Calculated properties

r²SCAN predicts that TbGaTeO6 (P312) has a formation energy of -2.25 eV atom⁻¹. r²SCAN gives Sc2Ru5ZnB2 (P4/mbm) a wavelength at the reflectance minimum of 520 nm and a reflectivity at the bottom of the spectral dip of 41 %. r2SCAN+U+rVV10 gives NiV2F12 (P-1) an elastic constant C11 of 50.7 GPa, an elastic constant C12 of 15.7 GPa, an elastic constant C13 of 11.2 GPa, an elastic constant C22 of 78.3 GPa, an elastic constant C23 of 17.1 GPa and an elastic constant C33 of 41.3 GPa. r2SCAN shifted to the HSE06 gap+SOC predicts that TaTe4I (P-1) has a refractive index along the a axis at 589 nm of 2.30, a refractive index n at 32° from [010] (λ = 589 nm) of 3.64 and a n(589 nm) at 58° from c of 4.82.